Simulation summary

## IrAl3 [Pm-3m], (111) surface, 11.1 Å film
PBEsol results
remark: doubtful: the k-mesh, or the interpolation on it, may be too coarse
density of states within about 0.2 eV of the Fermi level: 0.360 states/eV per atom

## CsAlO2 [Fd-3m], neutral H interstitial, 32-atom cell
LDA results
largest shift of a host atom: 0.400 Å

## ordered Al0.2Sc0.8N(100) surface [I4/m], slab thickness = 10.4 Å
PBEsol results
surface energy: 1.8 J/m²

## InPN2 [P3m1], nanosheet, layer count 3
LDA results
density of states within about 0.2 eV of the Fermi level: 0.216 states/eV per atom